DFT results

r²SCAN predicts that Na2AsH in I4mm, No. 107 has a mh* (ab plane) of 1.5 m_e and a c-axis hole mass mh,c of 1.4 m_e. r²SCAN+rVV10 gives ZrMgSe3 in P21/m, No. 11 a hole effective mass at 5 degrees from the direction perpendicular to the ab plane of 0.25 m_e, a hole eff. mass (b direction) of 0.98 m_e and a hole effective mass mh* at 5° from [100] of 1.2 m_e.